- In-doped wurtzite AlN with In on 16.7% of cation sites, fully relaxed, single Al$_{40}$In$_{8}$N$_{48}$ SQS: GGA-PBEsol (remark: the same calculation in r2SCAN+rVV10 missed its lab check) piezoelectric coupling coefficient k$_{t}$^2 5.9 %
- wurtzite ZnO co-doped with Na (4.17% of cation sites) and In (4.17% of cation sites), fully relaxed, single Zn$_{44}$Na$_{2}$In$_{2}$O$_{48}$ SQS: DFT-LDA (remark: not checked against measurements) piezoelectric coupling coefficient k$_{t}$^2 9.0 %